{"compound": "calcium sulfate hemihydrate (Ca2(SO4)2·H2O)", "space_group": "No. 5", "method": "DFT-r2SCAN", "electron effective mass m* [m_0]": 0.59}